| Formula | System | Theory | Density of states within about 0.2 eV of the Fermi level [states/eV per atom] |
|---|---|---|---|
| Ti3W4 | slab model of the (0001) surface, about 13 Å thick ({111} on the underlying cubic axes) | optB86b-vdW | 0.976 |